Computed values

A Zn atom (bonded to 4 O; 3.51 Å from the defect) at interstitial H (charge -1; as a hydroxyl; nearest metals Zn at 2.3 Å, Zn at 2.3 Å, Ga at 2.4 Å, Zn at 2.4 Å and Zn at 2.6 Å) in amorphous gallium-zinc oxide (1:5 Ga:Zn) was studied in LAK on r2SCAN geometries (remark: such values missed their lab check; a learned potential made the glass; it may ionize in a larger cell; metals trap two of the electrons, and in HSE06 such forms are almost never as stable as charge +1), where its ⁶⁷Zn quadrupolar coupling constant C_Q equals 16.4 MHz.

Within r2SCAN, a Zn atom (bonded to 4 O; to 5 O without the defect; 3.91 Å from the defect) at two interstitial H from a split H2 (charge 0; as one H on metal and a hydroxyl; the metals nearest to either H are Zn at 1.7 Å, Zn at 1.8 Å, Ga at 2.3 Å, Zn at 2.5 Å and In at 2.7 Å) in amorphous In-Ga-Zn-O (In:Ga:Zn = 1:3:6) (remark: such values missed their lab check; a learned potential made the glass) is found to have a ⁶⁷Zn quadrupolar coupling constant C_Q of 47.6 MHz and an EFG asymmetry parameter η of 0.08.

A Zn atom (bonded to 4 O at 1.93 to 2.04 Å) (the lower in coupling of 2 such) in amorphous gallium-zinc oxide (1:2 Ga:Zn) (pristine, quenched model 4) was studied in HSE06 on r2SCAN geometries (remark: such values missed their lab check; a learned potential made the glass), where its ⁶⁷Zn quadrupolar coupling constant C_Q equals -14.9 MHz.

A Zn atom (bonded to 4 O at 1.88 to 2.21 Å) in amorphous Ga-Zn oxide (Ga:Zn = 1:1) (defect-free, quenched sample 3) was studied in r2SCAN (remark: such values missed their lab check; a learned potential made the glass), where its ⁶⁷Zn quadrupolar coupling constant C_Q equals -38.0 MHz and its EFG asymmetry parameter η equals 0.58.

Within HSE06 on r2SCAN geometries, a Zn atom (bonded to 4 O at 1.92 to 2.17 Å) in amorphous In-Zn oxide (In:Zn = 1:5) (defect-free, quenched sample 4) (remark: such values missed their lab check; a learned potential made the glass) is found to have a ⁶⁷Zn quadrupolar coupling constant C_Q of 33.3 MHz.